{"compound": "Zr6FeTe2", "space_group": "P-62m", "method": "DFT-r2SCAN", "remark": "the magnetic order is undecided", "magnetization M [μB/atom]": 0.1}